Computed values

α-cristobalite SiO2(101) with 4.9 single silanols per nm², reaction O-H* + GeCl4 + NMe3 → O-GeCl3* + NMe3·HCl (first ligand exchange), 1.63 nm² cell
functional: HSE06-D3(BJ)//r²SCAN+rVV10
remark: r2SCAN+rVV10 missed its lab check on barriers
activation barrier (from the adsorbed state): 0.62 eV
transition-state energy (relative to the separated reactants): -0.84 eV
reverse barrier (from an intermediate): 1.13 eV
overall barrier (largest rise from any state to a later one, desorption included): 1.34 eV

Ge(111), with one H on each top Ge atom, reaction Ge-H* + InMe3 → Ge-InMe2* + CH4 (ligand exchange on a hydrogen-ended surface), 1.25 nm² cell
functional: ωB97M-V//r²SCAN+rVV10
remark: not checked against measurements
activation barrier (from the adsorbed state): 1.20 eV
transition-state energy (relative to the separated reactants): 0.76 eV
reverse barrier (from the adsorbed products): 2.35 eV
overall barrier (largest rise from any state to a later one, desorption included): 1.20 eV